DFT results

| Crystal | System | Theory | Remark | ¹⁷O NMR quadrupolar coupling parameter C_Q [MHz] | Asymmetry parameter η of the electric field gradient tensor |
|---|---|---|---|---|---|
| amorphous InGaZnO4 (cooled at 3 K/ps) | O atom (bonded to 2 In and 1 Ga; to 3 In and 1 Ga without the defect; 3.45 Å from the defect) at an O vacancy (charge 0; the missing O was bonded to 3 In; nearest metals In at 1.7 Å, In at 2.1 Å, In at 2.4 Å, Ga at 2.9 Å and Ga at 3.5 Å) | r²SCAN | such values missed their lab check; a learned potential made the glass | 3.22 | 0.42 |